According to PBEsol, MgSc2B6 [P6/mmm] has a lowest optical phonon frequency at Γ (imaginary shown as negative) of 271.1 1/cm, an ab-plane electron-phonon resistivity at room temperature of 24.80 uOhm cm, a phonon contribution to the c-axis resistivity at room temperature of 7.946 uOhm cm, an electron-phonon coupling constant λ of 0.301 and an electronic mean free path ℓ at room temperature of 12.50 nm.

At the PBEsol level, TeO2 (tellurium dioxide) [C2] (pressurized to 4.5 GPa) shows a lowest optical phonon frequency at Γ (imaginary shown as negative) of 122.6 1/cm, an average lattice thermal conductivity at room temperature of 3.507 W/m-K and an isotopically pure lattice thermal conductivity κ_pure at room temperature, averaged over x, y and z of 3.525 W/m-K. Experiment gives TeO2 (paratellurite, P41212) at ambient pressure a thermal conductivity of 3 W/(m K) (single crystal).